{"formula": "zinc-blende GeC", "sg": "F-43m", "case": "-2% biaxial strain in the (001) plane", "xc": "revPBE+D3(BJ)", "atomic volume [Å³/atom]": 11.5}